Simulation summary

formula, case, method, remark, result
Si-N bond breaking by aqueous NH4⁺/HF2⁻ etchant in the Si nitride model cluster Si(NH2)3-NHSiH3, "3 additional explicit water molecules, 1 M preassociated etchant, associative pathway", r2SCAN-D4/SMD//B3LYP-D4, "this method missed its lab check; in ωB97M-V/SMD it lies below a neighboring minimum, so is no barrier from that side", "TS2 free energy referenced to the free reactants (H-transfer step, T = 25 °C) -25.0 kJ/mol; ΔG‡ of TS4 (Si–N bond scission) measured from the separated reactants at 25 °C -2.4 kJ/mol"
HF attack on an Y(OH)F(H2O)-OY(OH)2(H2O) cluster representing Y2O3 with Y–O bond rupture in aqueous medium, "microsolvated by 3 extra waters, 1 mol/L etchant, metal binds the entering ligand first", LC-ωPBE-D3(BJ)/SMD//B3LYP-D4, "this method missed its lab check; in ωB97M-V/SMD it lies below a neighboring minimum, so is no barrier from that side; includes the metal's uptake of water; the metal may hold too few waters; forms with a further bridge, which can be much lower, were left out", free energy of the second transition state (2 hydrogen transfers) with respect to the isolated reactants at 25 °C -84.3 kJ/mol
acid hydrolysis reaction [PH(O)2–F]⁻(aq) + H3O⁺(aq) (P–F cleavage), "associative pathway, 3 additional explicit waters, etchant concentration 1 mol/L", ωB97M-V/C-PCM//B3LYP-D4, "this method missed its lab check; in ωB97M-V/SMD it lies below a neighboring minimum, so is no barrier from that side; probably too high, as the hydronium must stay beside the bond", "TS2 free energy referenced to the free reactants (H-transfer step, T = 25 °C) 55.8 kJ/mol"
the aqueous cleavage of the Ge-Ge bond of GeH(GeH3)2-GeH3 (a cluster model of germanium) by water, "3 further explicit waters, in pure water, direct path with no adduct", ωB97M-V/C-PCM//B3LYP-D4, "this method missed its lab check; in ωB97M-V/SMD it lies below a neighboring minimum, so is no barrier from that side", "TS2 free energy referenced to the free reactants (H-transfer step, T = 25 °C) 178.9 kJ/mol; G_rel of the 3rd TS (H transfer, T = 25 °C, zero at separated reactants) 172.1 kJ/mol"